Calculated properties

## CsMgScSe₂S (space group No. 63), gap: HSE06
the Bethe-Salpeter equation (on r2SCAN's bands) results
lowest singlet exciton binding energy from the Bethe–Salpeter equation: 0.559 eV
energy separation from S_1 to the first bright excitonic state: 0.000 meV
energy of the first non-dark singlet exciton relative to the lowest singlet: 0.000 meV
singlet–triplet energy gap ΔE_ST: 142.0 meV

## TlAsO₃ (space group No. 148), gap: HSE06
the Bethe-Salpeter equation (on r2SCAN's bands) results
lowest singlet exciton binding energy from the Bethe–Salpeter equation: 0.228 eV
energy separation from S_1 to the first bright excitonic state: 0.000 meV
energy of the first non-dark singlet exciton relative to the lowest singlet: 0.000 meV
total oscillator strength per unit volume of the lowest-energy bright exciton: 0.41 per nm³
polarization-maximized oscillator strength of the lowest bright excitonic transition: 1.2 per nm³
singlet–triplet energy gap ΔE_ST: 27.9 meV

## InAlCl₄ (space group No. 14), gap: HSE06
the Bethe-Salpeter equation (on r2SCAN's bands) results
lowest singlet exciton binding energy from the Bethe–Salpeter equation: 0.978 eV
energy separation from S_1 to the first bright excitonic state: 140 meV
energy of the first non-dark singlet exciton relative to the lowest singlet: 78 meV
total oscillator strength per unit volume of the lowest-energy bright exciton: 4.28 per nm³
polarization-maximized oscillator strength of the lowest bright excitonic transition: 12.9 per nm³
singlet–triplet energy gap ΔE_ST: 1470.9 meV

## BaLu₂O₄ (space group No. 63), gap: HSE06
the Bethe-Salpeter equation (on r2SCAN's bands) results
lowest singlet exciton binding energy from the Bethe–Salpeter equation: 0.461 eV
energy of the first non-dark singlet exciton relative to the lowest singlet: 268 meV

## Au₄Sb₄P₈IF₄₇ (space group No. 1)
the Bethe-Salpeter equation (on r2SCAN's bands) results
lowest singlet exciton binding energy from the Bethe–Salpeter equation: 2.092 eV
energy separation from S_1 to the first bright excitonic state: 633 meV
energy of the first non-dark singlet exciton relative to the lowest singlet: 633 meV
total oscillator strength per unit volume of the lowest-energy bright exciton: 0.13 per nm³
polarization-maximized oscillator strength of the lowest bright excitonic transition: 0.4 per nm³
singlet–triplet energy gap ΔE_ST: 292.0 meV

## Ca₁₆Hf₁₅TeO₄₈ (space group No. 1), gap: HSE06
the Bethe-Salpeter equation (on r2SCAN's bands) results
lowest singlet exciton binding energy from the Bethe–Salpeter equation: 0.458 eV
singlet–triplet energy gap ΔE_ST: 875.0 meV

## Ca₃Al₄O₉ (space group No. 35)
the Bethe-Salpeter equation (on r2SCAN's bands) results
lowest singlet exciton binding energy from the Bethe–Salpeter equation: 0.644 eV
energy separation from S_1 to the first bright excitonic state: 0.000 meV
energy of the first non-dark singlet exciton relative to the lowest singlet: 0.000 meV
total oscillator strength per unit volume of the lowest-energy bright exciton: 0.26 per nm³
polarization-maximized oscillator strength of the lowest bright excitonic transition: 0.8 per nm³
singlet–triplet energy gap ΔE_ST: 58.1 meV

## hafnium silicate (space group No. 141), gap: G0W0
the Bethe-Salpeter equation (on r2SCAN's bands) results
lowest singlet exciton binding energy from the Bethe–Salpeter equation: 1.205 eV
energy of the first non-dark singlet exciton relative to the lowest singlet: 0.000 meV
singlet–triplet energy gap ΔE_ST: 124.9 meV

## betaII-lithium orthovanadate, gap: G0W0
the Bethe-Salpeter equation (on r2SCAN's bands) results
lowest singlet exciton binding energy from the Bethe–Salpeter equation: 2.835 eV
energy separation from S_1 to the first bright excitonic state: 328 meV
energy of the first non-dark singlet exciton relative to the lowest singlet: 319 meV
total oscillator strength per unit volume of the lowest-energy bright exciton: 0.24 per nm³
polarization-maximized oscillator strength of the lowest bright excitonic transition: 0.7 per nm³
singlet–triplet energy gap ΔE_ST: 363.0 meV

## InGeAsO6 (space group P-31c)
the Bethe-Salpeter equation (on r2SCAN's bands) results
lowest singlet exciton binding energy from the Bethe–Salpeter equation: 0.235 eV
energy separation from S_1 to the first bright excitonic state: 0.000 meV
energy of the first non-dark singlet exciton relative to the lowest singlet: 0.000 meV
total oscillator strength per unit volume of the lowest-energy bright exciton: 0.23 per nm³
polarization-maximized oscillator strength of the lowest bright excitonic transition: 0.7 per nm³
singlet–triplet energy gap ΔE_ST: 24.7 meV

## Sr12PbBi5PtSc5O36 (space group P1)
the Bethe-Salpeter equation (on r2SCAN's bands) results
lowest singlet exciton binding energy from the Bethe–Salpeter equation: 0.318 eV
singlet–triplet energy gap ΔE_ST: 4.6 meV

## La₈O₈NS₂F (space group No. 10), gap: HSE06
the Bethe-Salpeter equation (on r2SCAN's bands) results
lowest singlet exciton binding energy from the Bethe–Salpeter equation: 0.592 eV
total oscillator strength per unit volume of the lowest-energy bright exciton: 0.12 per nm³
polarization-maximized oscillator strength of the lowest bright excitonic transition: 0.4 per nm³
singlet–triplet energy gap ΔE_ST: 202.1 meV